amorphous mixed oxide of indium, gallium and zinc in the atomic proportions 4:1:1, O atom (neighbours Ga at 1.82 Å (which has 3 O), In at 2.15 Å (5 O), In at 2.24 Å (6 O), In at 2.37 Å (6 O); 4.18 Å from the defect) at an O vacancy holding one H (charge 0; as H on metal; the missing O was bonded to 3 In and 1 Ga; nearest metals In at 2.1 Å, In at 2.4 Å, Ga at 2.6 Å, In at 3.0 Å and In at 3.0 Å)
functional: r²SCAN
remark: a learned potential made the glass; this form is never the stable one in HSE06
s-like net spin within the atom's PAW radius: 0.003 electrons
np↑ − np↓ within the atomic PAW sphere: 0.052 electrons

Mo(110) (clean surface), surface Mo atom (bonded to 10 Mo, and to C of the adsorbate; level with the adsorbate-free surface's top heavy atom; one of 6 alike) beside reacted InMe3 (split into CH3In (on Mo) and 2 × CH3 (on Mo)), coverage 0.89 × 10¹⁴ cm⁻²
functional: RPBE ΔSCF on r2SCAN+rVV10 geometries
remark: its lab check passed, but had no case like this; other products may be lower
Mo 3d5/2 core-electron binding energy (CEBE) from EF on a scale anchored to one measured line: 227.73 eV
binding energy offset of the molybdenum 3d5/2 photoemission peak from the substrate's own peak: -0.17 eV

gas-phase CuH2 fragmenting into CuH and atomic hydrogen
functional: ωB97M-V//ωB97X-D3(BJ)
remark: not checked against measurements; the double hybrid and the other functionals disagree
bond dissociation energy D_0: 1.31 eV

β-Si3N4(0001) with 6.0 NH2 and 6.0 NH per nm², band of the N-H stretch of weakly hydrogen-bonded NH bonded to two Si (one mode per cell) at the reacting site after the step N-H* + SiH3(NiPr2) → N-SiH3* + HNiPr2, 1.5 nm² cell
functional: GGA-PBEsol
remark: such values missed their lab check in r2SCAN+rVV10; the product may have lower forms
harmonic normal-mode frequency: 3271 1/cm

Co(0001) (clean), band of the symmetric C-H stretch of CH3 bonded to C (one mode per cell) at the reacting site after the step EtSH → SEt* + H* (EtSH dissociates at a bond to H), slab model with a cell area of 0.8 nm²
functional: GGA-PBEsol
remark: not checked against measurements; the product may have lower forms
infrared intensity per cell for polarization perpendicular to the surface: 3.4 km/mol

Si–H hydrolysis step for SiH(SiH3)2-H in water, facilitated by HF (silicon cluster model), with 3 extra explicit water molecules and 1 M etchant, via an associative route
functional: LC-ωPBE-D3(BJ)/SMD//B3LYP-D4
remark: this method missed its lab check
free energy of activation ΔG_act (25 °C, max. rise from reactants or any prior minimum): 131.7 kJ/mol
log10 of the Eyring rate constant per bond (s⁻¹) at 25 °C and 1 M etchant: -10.3

amorphous SiO2 film surface with an areal OH density of 4.1/nm², reaction O-H* + Ru(EtCp)2 → O-Ru(EtCp)* + EtCpH (Ru(EtCp)2 = bis(ethylcyclopentadienyl)ruthenium) at a full inhibitor layer of 1,3-dimethylimidazol-2-ylidene (bound by IMe + H* → C5H9N2*; 0.7 per nm²), supercell area 1.45 nm², p_gas = 10 Pa
functional: transition-state theory on rev-vdW-DF2//r2SCAN+rVV10
remark: not checked against measurements; one patch of a glass that a learned potential made; the product can fall back, so it assumes a further step that takes 1 s; the slab has a lower form; with estimated vibrations
log10 of the site-normalised net rate (s⁻¹) at 150 °C, parallel reactions not considered: -18.8
log10 of the site-normalised net rate (s⁻¹) at 250 °C, parallel reactions not considered: -16.5
log10 of the site-normalised net rate (s⁻¹) at 350 °C, parallel reactions not considered: -13.6

Pmn21-HfO2 (polar orthorhombic) as a freestanding (100) slab 7 cation layers thick, orientation given in the axes of a 3.4 × 5.1 × 3.8 Å cell, both faces clean
functional: one-shot HSE06 on r2SCAN+rVV10 orbitals and geometries
remark: not checked against measurements; it may have no barrier to the lower form; only metastable; the k-mesh can miss a band edge
E_vac − E_VBM averaged over both surfaces: 6.34 eV
electron affinity χ (two-surface average): 1.67 eV
calculated energy band gap (counting any surface states): 4.67 eV

RuAl(110)-supported Cu_4 cluster (bare support), prior to any reaction with the substrate
functional: r2SCAN+rVV10
remark: this method missed its lab check; the program warned about an electronic state; the slab's magnetism may be an artefact
energy of the heaped or upright form less the flat-lying form: 1.15 eV

amorphous Al2O3 film surface with an areal OH density of 7.2/nm², reaction O-H* + HfI4 → O-HfI3* + HI, 1.11 nm² periodic slab model
functional: r2SCAN+rVV10
remark: not checked against measurements; one patch of a glass that a learned potential made; other bonds change too; the slab has a lower form
energy change of reaction from isolated reactants to adsorbed products: -1.54 eV
ΔEr for non-interacting reactants going to non-interacting products: -1.05 eV
reaction energy for desorption of the gaseous product: 0.49 eV

bare W(110) slab, bis(ethylcyclopentadienyl)ruthenium adsorbed on a full inhibitor layer of acetylacetone (enol) (bound by Hacac → C5H7O2* + ½ H2; 2.7 per nm²), less one molecule per cell,, 1.48 nm² periodic slab model
functional: optB88-vdW//r2SCAN+rVV10
remark: not checked against measurements
E_ads of the molecule (negative = bound): -1.36 eV

gas-phase reaction HfF3 → HfF2 + F
functional: a collision-limit estimate on r2SCAN-D4//PBE0-D3(BJ) with Lindemann falloff
remark: not checked against measurements
log k upper limit (base 10, k in s⁻¹) at 300 °C and 100 Pa N2: -46.7

amorphous oxide of Ga and Zn in the atomic ratio 1:1, Zn atom (bonded to 4 O; 3.87 Å from the defect) at interstitial H (charge -1; as a hydroxyl; nearest metals Ga at 2.4 Å, Zn at 2.4 Å, Zn at 2.7 Å, Zn at 3.1 Å and Zn at 3.2 Å)
functional: HSE06 on r2SCAN geometries
remark: such values missed their lab check; a learned potential made the glass; metals trap two of the electrons, and in HSE06 such forms are almost never as stable as charge +1; includes a lasting rearrangement of the glass; the sign means little, as η is near 1
⁶⁷Zn quadrupole coupling C_Q (eQV_zz/h): -11.4 MHz

overall reaction RuO4(g) + 4 HCHO(g) → Ru(s) + 4 CO2(g) + 4 H2(g)
functional: RPBE//rev-vdW-DF2
remark: this method missed its lab check, putting depositions too far uphill
reaction energy (electronic): -7.38 eV
Gibbs reaction energy at 200 °C, all gases at 1 bar each: -9.17 eV
Gibbs reaction energy at 300 °C, all gases at 1 bar each: -9.46 eV
Gibbs reaction energy at 400 °C, all gases at 1 bar each: -9.76 eV

borophosphosilicate glass with three B and two P to 14 Si (modelled as Si28B6P4O75), reaction P-O + H2 → P-H + H-O of one molecule with one P-O bond, at one 1.56 Å bond picked as typical, with the attacked P bonded to 4 O, and the leaving O to 1 P and 1 Si at an angle of 147° to the bond
functional: r2SCAN+rVV10
remark: barely checked against measurements; the glass is a bond-switching model; probably about 0.2 eV too low, to judge by coupled cluster on molecules; the highest of 2 saddles; the H passes by way of another atom; a higher saddle may lie on the way
ΔE‡ (relative to the separated gas molecule and glass): 2.18 eV
activation energy Ea from the lowest-energy pre-reaction state at the bond: 2.30 eV

zinc-blende GeSi (F-43m), interstitial Pd, in the growth that favours it most, with chemical potentials relative to the elements of -1.02 eV for Pd
functional: r2SCAN with HSE06 band edges
remark: a lower state may be missing; not checked against measurements
energy of formation for net charge 0 with the electron chemical potential at the VBM: 1.98 eV
midgap formation energy: 1.98 eV

antipolar Pbca phase of Hf0.5Zr0.5O2 with Ba substituted on 9.38% of the cation sites and 4.69% of the O sites vacant for charge compensation, cell and ions relaxed to zero stress, single Zr15Hf14Ba3O61 SQS cell
functional: GGA-PBEsol
remark: not checked against measurements; a more distorted form of the stress-free polar phase is lower
relative energy with respect to the ferroelectric Pca2_1 phase: -12.0 meV per formula unit

gas-phase reaction ZrFCl3 → ZrFCl2 + Cl
functional: a collision-limit estimate on ωB97M(2)//PBE0-D3(BJ)
remark: not checked against measurements
log10 of the upper limit to the high-pressure-limit rate constant (s⁻¹) at 200 °C: -35.5
log10 of the upper limit to the high-pressure-limit rate constant (s⁻¹) at 300 °C: -26.4
log10 of the upper limit to the high-pressure-limit rate constant (s⁻¹) at 400 °C: -19.9

amorphous InGaZnO4 of low density (5.53 g/cm³), Zn atom (bonded to 4 O at 1.94 to 2.09 Å), defect-free, quenched sample 3
functional: HSE06 on r2SCAN geometries
remark: such values missed their lab check; a learned potential made the glass
⁶⁷Zn quadrupole coupling C_Q (eQV_zz/h): 21.2 MHz

initially clean Cu(111) surface with F at a coverage of 1.5 × 10¹⁴ cm⁻², recoil ejection of CuF from the surface, kick along the outward normal to the group CuF as a whole with ligands that it shared with its neighbours, which has 9 Cu-Cu and 2 F-Cu bonds to the surface and whose Cu lies 1.40 Å below the highest atom, 0.66 nm² cell at 0 K, one trajectory after a recoil of 5.423 eV
functional: r2SCAN molecular dynamics
remark: may be off, as the trajectory didn't conserve energy well
vertical displacement of CuF at 144.79 fs: 3.51 Å

butanal adsorbed on hydroxylated monoclinic ZrO2(-111), with 4.5 bridging OH per nm², non-dissociative adsorption, θ = 0.75 nm⁻²
functional: HSE06-D3//r2SCAN+rVV10
remark: not checked against measurements; a bond of the surface opens
ΔE_ads (negative means binding): -1.50 eV

the aqueous cleavage of the Si-O bond of Si(OH)3-OSiH3 (a cluster model of SiO2) by water, no further explicit waters, etchant at 1 mol/L, associative path
functional: ωB97M-V/C-PCM//B3LYP-D4
remark: this method missed its lab check
free energy of activation ΔG_act (25 °C, max. rise from reactants or any prior minimum): 142.0 kJ/mol
common logarithm of the transition-state theory (TST) rate per bond per second in pure water at 25 °C: -12.1

Si, palladium at a substitutional site next to the hydrogen interstitial, charge 0, spin 1/2, about C1 symmetry, nucleus: Si with 4 Si at 2.35 to 2.37 Å, 5.89 Å from the atom with the most spin
functional: PBEsol on HSE06 geometries
remark: the isotropic part lacks core polarization
²⁹Si Fermi contact term: -14.1 MHz
²⁹Si dipolar hyperfine coupling T (A∥ = a_iso + 2T): -3.13 MHz

t-ZrO2:Sc (P42/nmc) with 6.25% Sc on the cation sublattice and 1.56% charge-compensating V_O on the O sublattice, film constrained in plane to the (111) net of the polar phase, biaxially strained by +1%, own lowest-energy orientation, alloy modeled by one Zr30Sc2O63 SQS
functional: r2SCAN+rVV10
remark: this method missed its lab check
energy referenced to the polar Pca21 film: 11.6 meV per formula unit